- orthorhombic O7 Sc3 W1(110) surface (#20), outermost layer a half layer of O, subsurface 2 O, O, Sc2W2, O, 2 O, 2 O and 2 O, from the bulk band edges: HSE06 CBM depth below vacuum 4.21 eV
- tetragonal Ag1 Bi1 O8 W2(112) surface (#82), outermost layer O, subsurface 2 O, from the bulk band edges: r2SCAN CBM depth below vacuum 4.22 eV
- orthorhombic Mg1 Se2(001) surface (#58), outermost layer a half layer of Mg1 Se2, subsurface Mg1 Se2, from the bulk band edges: HSE06 CBM depth below vacuum 3.79 eV
- chalcopyrite AgInS2(102) surface, outermost layer AgInS2, subsurface AgInS2, from the bulk band edges: r2SCAN CBM depth below vacuum 5.10 eV
- Ca3IrO6 (P21/c), (10-1) surface, ending in O over O, from the bulk band edges: r2SCAN CBM depth below vacuum 5.11 eV
- tetragonal As1 Mn1 O8 Y2(110) surface (#119), outermost layer 2 O, subsurface YMn, from the bulk band edges: HSE06 CBM depth below vacuum 4.81 eV
- monoclinic Cd1 Mg1 Te2(30-1) surface (#8), outermost layer Cd1 Mg1 Te2, subsurface Cd1 Mg1 Te2, from the bulk band edges: HSE06 CBM depth below vacuum 3.68 eV
- monoclinic Ca3 F1 N3 Si1(010) surface (#15), outermost layer 2 Ca, subsurface 2 N, from the bulk band edges: HSE06 CBM depth below vacuum -0.74 eV
- monoclinic Cd1 Mg5 S6(131) surface (#12), outermost layer Cd1 Mg5 S6, subsurface Cd1 Mg5 S6, from the bulk band edges: HSE06 CBM depth below vacuum 2.63 eV
- Sr2YbSbO6 (P21/c), (010) surface, ending in O over O and SrO, from the bulk band edges: r2SCAN CBM depth below vacuum 5.05 eV
- tavorite-type Fe(SO4)F(10-1) surface (#15), outermost layer O, subsurface FeSO2F, from the bulk band edges: HSE06 CBM depth below vacuum 5.98 eV
- orthorhombic Hg1 Mg3 Se4(100) surface (#31), outermost layer Mg2Se2, subsurface MgHgSe2, from the bulk band edges: r²SCAN+rVV10 CBM depth below vacuum 4.12 eV
- rhombohedral Mg1 Ni4 O8(10-14) surface (#166), outermost layer a half layer of Ni, subsurface 2 O, from the bulk band edges: HSE06 CBM depth below vacuum 5.11 eV
- trigonal Ba1 Ir1 O6 Sb1(0001) surface (#149), outermost layer a half layer of Ba, subsurface 3 O, from the bulk band edges: HSE06 CBM depth below vacuum 2.14 eV
- Mg3CdSe4 (P-43m), (100) surface, ending in half a plane of Mg over 2 Se, from the bulk band edges: r²SCAN+rVV10 CBM depth below vacuum 3.24 eV
- monoclinic Ba1 O5 Sr4(31-2) surface (#12), outermost layer Ba1 O5 Sr4, subsurface Ba1 O5 Sr4, from the bulk band edges: HSE06 CBM depth below vacuum 0.06 eV
- Cu2CdGeTeSe3 (Cm), (110) surface, ending in half a plane of Cd over Te, from the bulk band edges: HSE06 CBM depth below vacuum 4.22 eV
- Ba2Cu2ThS5 (C2/m), (10-1) surface, ending in half a plane of Cu over S and S, from the bulk band edges: r2SCAN CBM depth below vacuum 3.76 eV
- rhombohedral Ca1 F4 Sr1(0001) surface (#166), outermost layer F, subsurface Sr, from the bulk band edges: r2SCAN CBM depth below vacuum 0.59 eV
- tetragonal Ge1 Na2 O5 Ti1(001) surface (#129), outermost layer a half layer of Na, subsurface O, from the bulk band edges: HSE06 CBM depth below vacuum -0.88 eV
- hexagonal Be3 F9 K1 Zn1(11-20) surface (#188), outermost layer F, subsurface a half layer of Be2F4, F, Be and 4 F, from the bulk band edges: r2SCAN CBM depth below vacuum 3.38 eV
- orthorhombic Ag1 O7 Sb1 Se2(100) surface (#63), outermost layer Se, subsurface O, from the bulk band edges: HSE06 CBM depth below vacuum 2.60 eV
- monoclinic F6 Ge2 Mn1(10-1) surface (#14), outermost layer F, subsurface F and F, from the bulk band edges: HSE06 CBM depth below vacuum 1.78 eV
- BaSrAg2Se2F2 (P4mm), (100) surface, ending in BaAgSeF over SrAgSeF, from the bulk band edges: r2SCAN CBM depth below vacuum 2.29 eV